Simulation summary

formula	symmetry	system	method	remark	result
aqueous oxidation of an edge SiH2-Si linkage in an H-terminated 10-atom Si cluster that represents the (100) surface, by peracetic acid in the presence of HF	-	3 additional explicit water molecules, 1 M preassociated etchant, stepwise oxidation	r2SCAN-D4/SMD//B3LYP-D4	this method missed its lab check	maximum Gibbs energy rise from the reactants or any minimum to a later transition state at 25 °C 110.1 kJ/mol; decadic logarithm of the Eyring–Polanyi rate per bond in s⁻¹ at 25 °C with the pre-formed etchant complex at 1 mol dm⁻³ -6.5
Ir(111)-(2×2) with 0.25 ML of O in fcc sites	-	Al atom (in C3H9AlN; bonded to N, and to O and 2 Ir of the surface) of reacted AlH3(NMe3) (split into C3H11AlN (on Ir and O) and H (on Ir)), coverage 0.98 × 10¹⁴ cm⁻²	r2SCAN ΔSCF on r2SCAN+rVV10 geometries	not checked against measurements; other products may be lower	core-level Al 2p3/2 binding-energy shift (relative to Al bonded to 3 H and N in gaseous AlH3(NMe3), after adding the adsorbate-free surface's work function) 0.31 eV; initial-state part of the Al 2p3/2 shift (relative to Al bonded to 3 H and N in gaseous AlH3(NMe3), after adding the adsorbate-free surface's work function) 3.00 eV; final-state (screening) part of the Al 2p3/2 shift (relative to Al bonded to 3 H and N in gaseous AlH3(NMe3), after adding the adsorbate-free surface's work function) -2.69 eV
RhAl	Pm-3m	Na migration by the vacancy mechanism, on Al's site, paired with a vacancy of Al	RPBE on r2SCAN geometries	the same calculation in r2SCAN missed its lab check; an upper bound	Ea for diffusion at constant cv 2.05 eV
clean (0001) surface of cobalt	-	C atom (bonded to 3 H and C) of intact adsorbed BuOH, coverage 1.19 × 10¹⁴ cm⁻²	PBEsol ΔSCF on r2SCAN+rVV10 geometries	its lab check passed, but had no case like this; the hole is probably overscreened in this small cell	C 1s core-level binding energy (CLBE, Fermi-level reference, aligned to one measured peak) 284.67 eV
amorphous phase of In-Ga-Zn-O with 1:4:1 cation stoichiometry	-	Ga atom (bonded to 4 O; 3.80 Å from the defect) at interstitial H (charge -1; as H on metal; nearest metals Ga at 1.7 Å, Zn at 1.9 Å, Ga at 2.5 Å, Ga at 2.6 Å and Ga at 3.2 Å)	LAK on r2SCAN geometries	such values missed their lab check; a learned potential made the glass; usually not the lowest form at this charge	gallium-71 quadrupolar coupling C_Q 17.3 MHz
amorphous indium zinc oxide with an atomic In:Zn ratio of 1:5	-	O atom (bonded to 1 In and 3 Zn; 3.73 Å from the defect) at interstitial H (charge -1; as H on metal; nearest metals Zn at 1.7 Å, Zn at 1.7 Å, Zn at 1.9 Å, Zn at 3.1 Å and Zn at 3.2 Å)	HSE06 on r2SCAN geometries	such values missed their lab check; a learned potential made the glass; usually not the lowest form at this charge; the sign means little, as η is near 1	¹⁷O quadrupolar coupling constant C_Q -0.97 MHz
amorphous phase of In-Ga-Zn-O with 2:1:3 cation stoichiometry	-	O atom (bonded to 2 In and 1 Zn; 3.75 Å from the defect) at an O vacancy holding one H (charge -1; as H on metal; the missing O was bonded to 2 In and 2 Zn; nearest metals Zn at 1.7 Å, In at 1.8 Å, Zn at 2.0 Å, In at 2.4 Å and In at 3.5 Å)	r²SCAN	such values missed their lab check; a learned potential made the glass; it may ionize in a larger cell; metals trap two of the electrons, and in HSE06 such forms are almost never as stable as charge +1	¹⁷O quadrupolar coupling constant C_Q -4.91 MHz; ηQ 0.77
cubic Nb	Im-3m	freestanding 0.7-nm-thick (110)-oriented thin film, thickness: 3 atomic layers, adsorbate: F (ordered, top side only), coverage: 6.4 atoms/nm²	PBEsol on rescaled r2SCAN geometries	this method missed its lab check on elements' work functions	average work function of the top and bottom surfaces 4.49 eV
an extra Mg atom in amorphous SiOₓ with x = 1.75	-	charge +1, Fermi level at mid-gap, mean over cells' lowest sites	HSE06 on r2SCAN geometries	not checked against measurements; the glass is a bond-switching model	solution energy referenced to the isolated Mg atom -0.03 eV
wurtzite ZnO co-doped with Na (8.33% of cation sites) and B (8.33% of cation sites)	-	zero stress, one Zn40Na4B4O48 special quasirandom structure (SQS)	r2SCAN+rVV10	this method missed its lab check	ion-clamped dielectric constant perpendicular to c 4.00; εzz^∞ (z ∥ c) 4.07
β-Si3N4(0001) (clean, reconstructed surface)	-	one impact of a neutral 25 eV He atom, 0 K slab, normal-incidence trajectory whose line lies 1.78 Å from N 0.8 Å under the top and 0.46 Å from Si 1.9 Å under the top, taken at the projectile's force maximum	r2SCAN+rVV10 on r2SCAN geometries	not checked against measurements; the pseudopotentials make the closest collision's repulsion too low; one trajectory, not a mean	potential energy V (zero for the slab at rest with the projectile far away) 16.30 eV
amorphous HfO2/monolayer WS2 stack	-	O atom (bonded to 4 Hf at 2.06 to 2.44 Å; 4.2 Å from the defect's centre; 4.1 Å into the amorphous HfO2 from the other interface) at an O vacancy (charge +2; 6.2 Å into the amorphous HfO2 from the interface) in a stack	PBEsol ΔSCF on HSE06+D3(BJ) geometries	atoms' shifts narrowly missed their lab check; one small model of the interface; includes a wider rearrangement of the stack	EB(O 1s, with defect) − EB(O 1s, same atom without defect) 0.82 eV; ΔEB^initial(O 1s) vs. the same atom without the defect 0.91 eV; contribution of final-state screening to the oxygen 1s XPS shift compared with the same atom without the defect -0.09 eV
amorphous phase of In-Ga-Zn-O with 1:1:4 cation stoichiometry	-	In atom (bonded to 4 O; to 5 O without the defect; 1.59 Å from the defect) at an O vacancy with one H 3.8 Å away (charge -1; as H on metal; the missing O was bonded to 1 In, 1 Ga and 2 Zn; the metals nearest to the vacant site are Zn at 1.6 Å, In at 1.6 Å, Zn at 2.1 Å, Zn at 2.4 Å and Ga at 2.9 Å)	HSE06 on r2SCAN geometries	such values missed their lab check, which had only other elements; a learned potential made the glass; it may ionize in a larger cell; metals trap two of the electrons, and in HSE06 such forms are almost never as stable as charge +1; the sign means little, as η is near 1	nuclear quadrupole interaction constant C_Q(¹¹⁵In) 220 MHz
zinc-blende GaAs	F-43m	oxygen replacing arsenic, q = -1, O displaced from the lattice site after relaxation	r2SCAN + T-matrix	not checked against measurements; the defect's scattering is probably a little low; a charged defect's resonance can depend on the cell's size; rough, as a distortion around the defect is nearly unstable	lowest phonon scattering resonance frequency (sharp or broad) from phase-shift analysis 1.1 THz
LaF3 surface with (0001) orientation	-	reaction La* + F* + NH3(g) → La(NH2)* + HF(g) at a top La atom (originally bonded to 9 F), surface unit cell of 1.33 nm²	RPBE//r2SCAN+rVV10	not checked against measurements	reaction energy of the ligand's uptake 1.62 eV
diamond cubic Si	-	defect pair of arsenic on a lattice site and a nitrogen interstitial defect, total spin moment of 1 μB in the +1 charge state and 0 μB in the 0 charge state	DD-r2SCAN	one charge is never the lowest (negative U)	ε(+/0) − Ev 0.09 eV; Ec − ε(+/0) 1.06 eV
N dangling bond (backed by two Si) with added H near the interface of Si3N4 on the polar faces of Al0.25Ga0.75N	-	5.4 Å inside a-Si3N4, from interface 1, the metal face (0001) of Al0.25Ga0.75N against Si3N4	r²SCAN	one site in one model; shallow levels aren't counted; a lower structure may be missing; a form with H as a separate proton is probably lower; a stable charge may be missing	lowest-energy charge state with the Fermi level at the Al0.25Ga0.75N valence band edge 1 e; stable charge state at the CBM of Al0.25Ga0.75N 0.00 e
SiHCl2 adsorption on CoSi(100) terminated by both Co and Si, bearing 1.9 preadsorbed ethylcyclopentadienyl ligands per nm²	-	1.56 nm² surface supercell	rev-vdW-DF2	-	net adsorbate charge (Bader partitioning of the electron density) -0.20 e; ΔWF on adsorption 0.27 eV; highest adsorbate normal-mode frequency (harmonic approximation) 1662 cm⁻¹
4H-SiC	P63mc	iridium interstitial defect, 4H polytype, charge state -1	r²SCAN	such values missed their lab check	initial-state C 1s core-level binding-energy shift relative to the perfect crystal, averaged over 2 atoms 3.9 Å from the defect center -0.55 eV
wurtzite ZnO	P63mc	Ag on Zn's site next to Mg on Zn's site, charge +1, spin 1, about C1 symmetry, nucleus: O with 3 Zn at 2.02 to 2.03 Å and 1 Ag at 2.13 Å, 2.13 Å from the atom with the most spin, mean of 2 alike	DD-PBE0 on HSE06 geometries	-	¹⁷O isotropic hyperfine coupling constant -24.8 MHz; ¹⁷O dipolar hyperfine coupling T (A∥ = a_iso + 2T) -31.5 MHz; ¹⁷O NQCC -7.33 MHz; net spin within the atom's Voronoi cell 0.401 electrons
an interstitial H2 molecule in amorphous InGaZnO4	-	mean over sites beside voids	HSE06 (relaxed in HSE06)	a learned potential made the glass; not checked against measurements	lowest single-hop migration barrier of H2 in charge state 0 0.80 eV
TiB2	P6/mmm	dissolved Bi, rich limits set by the pure elements or spontaneous vacancies, ignoring other compounds	PBEsol on r2SCAN geometries	the same calculation in r2SCAN missed its lab check; may not be converged with the cell's size; this route is in doubt	activation energy for Ti-vacancy-mediated diffusion at equilibrium under Ti-rich conditions, referenced to the most stable site 10.87 eV; activation energy for Ti-vacancy-mediated diffusion at equilibrium under B-rich conditions, referenced to the most stable site 7.13 eV
Si0.5Ge0.5(100) with all dimers as OH–Si–Ge–H, alternating in orientation along the row	-	Al atom (bonded to 3 Cl, and to O of the surface) of intact adsorbed AlCl3, coverage 0.82 × 10¹⁴ cm⁻²	r2SCAN ΔSCF on r2SCAN+rVV10 geometries	its lab check passed, but had no case like this; one random arrangement of the alloy; its calibration, in a metal, may not carry over	Al 2p3/2 core ionization energy (relative to the vacuum level of the surface with no adsorbate, calibrated using one experimental peak) 79.94 eV
amorphous In-Ga oxide (In:Ga = 2:1)	-	O atom (bonded to 3 In and 1 Ga; 2.48 Å from the defect) at interstitial H (charge +1; as a hydroxyl; nearest metals In at 2.6 Å, In at 2.6 Å, In at 2.8 Å, Ga at 2.8 Å and Ga at 3.0 Å)	HSE06 on r2SCAN geometries	such values missed their lab check; a learned potential made the glass	¹⁷O quadrupolar coupling constant C_Q -2.28 MHz